Calculated properties

elemental silicon-I(111) surface, 12.6 Å film with H-terminated surfaces
functional: GGA-PBEsol
electron affinity: 3.6 eV